Simulation summary

Compound & Space group & Functional & Result \\
\hline
SrNi9Zn4 & I4/mcm & DFT (r2SCAN) & ⟨V_Bader⟩(Sr) 17.4 Å³; ⟨V_Bader⟩(Ni) 12.9 Å³; ⟨V_Bader⟩(Zn) 12.7 Å³ \\
Ca4Ni3CoSi8O24 & P2 & r²SCAN+U & ⟨V_Bader⟩(Ca) 11.6 Å³; ⟨V_Bader⟩(Ni) 8.7 Å³; ⟨V_Bader⟩(Co) 8.9 Å³; ⟨V_Bader⟩(Si) 2.8 Å³; ⟨V_Bader⟩(O) 14.0 Å³ \\
AcMgTlH & No. 129 & DFT (r2SCAN) & ⟨V_Bader⟩(Ac) 27.1 Å³; ⟨V_Bader⟩(Mg) 9.3 Å³; ⟨V_Bader⟩(Tl) 46.6 Å³; ⟨V_Bader⟩(H) 10.0 Å³ \\
Ca13In14 & No. 12 & DFT (r2SCAN) & ⟨V_Bader⟩(Ca) 16.8 Å³; ⟨V_Bader⟩(In) 40.5 Å³ \\
C14H18N2Ni2O14 & No. 2 & r²SCAN+U+rVV10 & ⟨V_Bader⟩(N) 12.5 Å³; ⟨V_Bader⟩(H) 3.2 Å³; ⟨V_Bader⟩(Ni) 9.2 Å³; ⟨V_Bader⟩(C) 8.4 Å³; ⟨V_Bader⟩(O) 16.3 Å³ \\
HfGeTe & No. 129 & DFT (r2SCAN) & ⟨V_Bader⟩(Hf) 14.8 Å³; ⟨V_Bader⟩(Ge) 19.6 Å³; ⟨V_Bader⟩(Te) 36.8 Å³ \\
Mg3Zn2In & Cmmm & DFT (r2SCAN) & ⟨V_Bader⟩(Mg) 6.9 Å³; ⟨V_Bader⟩(Zn) 30.0 Å³; ⟨V_Bader⟩(In) 34.9 Å³ \\
TlCdZrF7 & No. 63 & DFT (r2SCAN) & ⟨V_Bader⟩(Tl) 31.0 Å³; ⟨V_Bader⟩(Cd) 13.6 Å³; ⟨V_Bader⟩(Zr) 9.5 Å³; ⟨V_Bader⟩(F) 15.0 Å³ \\
Ba3InSn2O9 & No. 164 & DFT (r2SCAN) & ⟨V_Bader⟩(Ba) 22.3 Å³; ⟨V_Bader⟩(In) 10.8 Å³; ⟨V_Bader⟩(Sn) 9.5 Å³; ⟨V_Bader⟩(O) 13.5 Å³ \\
Y4Bi3As & No. 65 & r²SCAN+rVV10 & ⟨V_Bader⟩(Y) 17.0 Å³; ⟨V_Bader⟩(Bi) 43.3 Å³; ⟨V_Bader⟩(As) 37.2 Å³ \\
Sc5Sb & No. 65 & DFT (r2SCAN) & ⟨V_Bader⟩(Sc) 19.4 Å³; ⟨V_Bader⟩(Sb) 40.1 Å³ \\
Hf4AgZn & P4/mmm & DFT (r2SCAN) & ⟨V_Bader⟩(Hf) 18.4 Å³; ⟨V_Bader⟩(Ag) 23.4 Å³; ⟨V_Bader⟩(Zn) 20.2 Å³ \\
Sc6As3TeS2 & No. 12 & DFT (r2SCAN) & ⟨V_Bader⟩(Sc) 11.2 Å³; ⟨V_Bader⟩(As) 29.8 Å³; ⟨V_Bader⟩(Te) 34.0 Å³; ⟨V_Bader⟩(S) 27.2 Å³ \\
Fe4AlGe & No. 26 & DFT (r2SCAN) & ⟨V_Bader⟩(Fe) 12.9 Å³; ⟨V_Bader⟩(Al) 7.4 Å³; ⟨V_Bader⟩(Ge) 15.4 Å³ \\
Ti2Sb & No. 129 & DFT (r2SCAN) & ⟨V_Bader⟩(Ti) 13.3 Å³; ⟨V_Bader⟩(Sb) 30.7 Å³ \\
Ba2Au5Ga & No. 107 & DFT (r2SCAN) & ⟨V_Bader⟩(Ba) 27.1 Å³; ⟨V_Bader⟩(Au) 29.3 Å³; ⟨V_Bader⟩(Ga) 15.9 Å³ \\
Cs2Ag2Cl5 & No. 123 & r²SCAN+rVV10 & ⟨V_Bader⟩(Cs) 37.1 Å³; ⟨V_Bader⟩(Ag) 19.9 Å³; ⟨V_Bader⟩(Cl) 29.8 Å³ \\
Rh2CrGe & No. 225 & DFT (r2SCAN) & ⟨V_Bader⟩(Rh) 16.1 Å³; ⟨V_Bader⟩(Cr) 9.8 Å³; ⟨V_Bader⟩(Ge) 13.0 Å³ \\
NaFeF3 & Pnma & r²SCAN+U & ⟨V_Bader⟩(Na) 8.2 Å³; ⟨V_Bader⟩(Fe) 9.6 Å³; ⟨V_Bader⟩(F) 14.3 Å³ \\
RbAl(SO4)2 & C2/m & DFT (r2SCAN) & ⟨V_Bader⟩(Rb) 26.0 Å³; ⟨V_Bader⟩(Al) 3.2 Å³; ⟨V_Bader⟩(S) 3.4 Å³; ⟨V_Bader⟩(O) 15.3 Å³ \\
KGd(CO3)2 & No. 15 & DFT (r2SCAN) & ⟨V_Bader⟩(K) 19.4 Å³; ⟨V_Bader⟩(Gd) 14.2 Å³; ⟨V_Bader⟩(C) 3.2 Å³; ⟨V_Bader⟩(O) 15.6 Å³ \\
Pd2AuSi4 & No. 166 & DFT (r2SCAN) & ⟨V_Bader⟩(Pd) 18.2 Å³; ⟨V_Bader⟩(Au) 21.6 Å³; ⟨V_Bader⟩(Si) 14.1 Å³ \\
Y2RuPd & Fm-3m & DFT (r2SCAN) & ⟨V_Bader⟩(Y) 14.8 Å³; ⟨V_Bader⟩(Ru) 27.0 Å³; ⟨V_Bader⟩(Pd) 24.7 Å³ \\
spinel zinc indate & No. 227 & DFT (r2SCAN) & ⟨V_Bader⟩(Zn) 11.8 Å³; ⟨V_Bader⟩(In) 11.3 Å³; ⟨V_Bader⟩(O) 13.6 Å³ \\
Li6Mn2O7 & P-1 & r²SCAN+U & ⟨V_Bader⟩(Li) 3.0 Å³; ⟨V_Bader⟩(Mn) 6.6 Å³; ⟨V_Bader⟩(O) 14.0 Å³ \\
Ca2Ru2As2N & C2/m & DFT (r2SCAN) & ⟨V_Bader⟩(Ca) 13.4 Å³; ⟨V_Bader⟩(Ru) 18.3 Å³; ⟨V_Bader⟩(As) 24.8 Å³; ⟨V_Bader⟩(N) 13.2 Å³ \\
MoPt6In & P4/mmm & DFT (r2SCAN) & ⟨V_Bader⟩(Mo) 12.2 Å³; ⟨V_Bader⟩(Pt) 16.8 Å³; ⟨V_Bader⟩(In) 13.2 Å³ \\
Zr2ZnP & No. 11 & DFT (r2SCAN) & ⟨V_Bader⟩(Zr) 15.5 Å³; ⟨V_Bader⟩(Zn) 18.3 Å³; ⟨V_Bader⟩(P) 21.1 Å³ \\
DyMo6Se8 & No. 148 & DFT (r2SCAN) & ⟨V_Bader⟩(Dy) 17.3 Å³; ⟨V_Bader⟩(Mo) 14.2 Å³; ⟨V_Bader⟩(Se) 25.7 Å³ \\
Sc4Pt2Cu & No. 166 & DFT (r2SCAN) & ⟨V_Bader⟩(Sc) 11.7 Å³; ⟨V_Bader⟩(Pt) 34.9 Å³; ⟨V_Bader⟩(Cu) 18.6 Å³ \\
NaCuCrCl6 & No. 5 & r²SCAN+U & ⟨V_Bader⟩(Na) 9.7 Å³; ⟨V_Bader⟩(Cu) 10.5 Å³; ⟨V_Bader⟩(Cr) 9.1 Å³; ⟨V_Bader⟩(Cl) 28.9 Å³ \\
NbIBrCl2 & No. 71 & r²SCAN+rVV10 & ⟨V_Bader⟩(Nb) 13.2 Å³; ⟨V_Bader⟩(I) 38.6 Å³; ⟨V_Bader⟩(Br) 32.9 Å³; ⟨V_Bader⟩(Cl) 29.4 Å³ \\